First-principles data

Within vdW-DF-cx, the (010) surface of VMo4 in Fmmm (4.4 Å film) is found to have a calculated band gap of 0.00 eV.
A sheet of Cr2Cl3Br3 was studied in HSE06 (remark: doubtful), where its electron affinity equals 4.26 eV.
Within revPBE, Li_i[0] in Ti5SiN8 in I-4 (28-atom cell) (remark: doubtful) is found to have a net μ_spin per cell of 0.000 μ_B and a largest local magnetic moment (spin contribution) of 0.000 μ_B.
Within PBE, the (100) surface of PtNiAl2 in Pmn21 (6.2 Å film) is found to have a density of states within about 0.2 eV of the Fermi energy of 0.460 states/eV per atom.
Within PET-MAD-S 1.6 (machine-learned potential), BeSnP2 in I-42d is found to have a V/N of 19.9 Å3/atom.
Within SevenNet-0 (machine-learned potential), Ge substituting for In in InAlO3 in R3c (1 in 8) is found to have a substitution energy E_sub of 0.55 eV.
The (0001) surface of ilmenite-type MgSnO3 in R-3 (9.4 Å film) was studied in PBEsol, where its calculated band gap equals 3.04 eV. Measurements on MgSnO3 (phase not stated) find an optical gap of 3.38 eV (film, direct allowed, spray-deposited from 1:1 Mg:Sn solution, annealed at 500 C, Tauc plot).
Se substituting for S (next to 3 Hf) in HfSnS4 in P-3m1 (1 in 16) was studied in PBE+D3(BJ), where its lattice constant a equals 3.639 angstrom, its lattice constant c equals 11.63 angstrom, its mean distance between the dopant and its 3 nearest neighbours equals 2.670 angstrom and its relative variation of the volume per atom equals 0.828 %.
Within vdW-DF-cx, the (010) surface of Ga4As3Sb in Cm (4.1 Å film) is found to have an IP of 5.27 eV.
NiFePdCo in P31m was studied in EAM (force field), where its B0 equals 152 GPa.
The (001) surface of GeSi2 in C2/m (4.5 Å film, hydrogen-capped) was studied in PBE, where its surface formation energy with respect to the bulk and H2 molecules equals 0.319 J/m2.
Va_Se[0] in WMoSe2Te2 in P-6m2 (24-atom cell, from the pure elements) was studied in rev-vdW-DF2, where its E_form equals 3.43 eV.